Within r2SCAN+D3(BJ)+SOC, the (010) surface of η-AuSn4 in Ccce (5.9 Å film) is found to have a theoretical energy gap of 0.00 eV.

Within HISS, a (0001) film of MnPt2Ni9 (about 12 Å thick ({111} on the underlying cubic axes)) is found to have a total magnetic moment per atom of 1.05 μ_B/atom.

V₃S₄ in C2/m was studied in DFT (LDA) (remark: doubtful: it includes the strain energy of another functional's geometry), where its formation energy per atom equals -1.17 eV/atom.

The (100) face of Fe₂Co₃Ni₂ in C2/m (3.8 Å thick) was studied in DFT-PBEsol, where its mean density of states in a window of roughly ±0.2 eV centred on E_F equals 1.239 states/eV per atom, its near-E_F spin polarization equals -74.56 % and its maximum local spin moment equals 2.972 μB.

Ni substituting for Pt (next to 2 Cu and 10 Pt) in Pt8Cu in I4/mmm (12.5% Ni) was studied in DFT-HSE06 (remark: doubtful), where its cell spin magnetic moment equals 2.258 μB.

Within DFT-PBEsol, Lu substituting for In in hexagonal InGaO3 in P63/mmc (1 in 6) is found to have a substitution energy of -4.63 eV.

Within r2SCAN+D3(BJ), the (101) face of CaCu₄Zn₄ in I4/m (15.1 Å thick) is found to have a surface energy of 1.56 J/m2.

The (11-20) face of LaLuO₃ in P3m1 (5.6 Å thick) was studied in HSE06@PBE, where its E_vac − E_CBM equals 1.29 eV.